DFT results

compound & symmetry & theory & V/N [Å³/atom] \\
\hline
Pt$_{7}$Al & Fm$\bar{3}$m, cubic & SG4 & 14.8 \\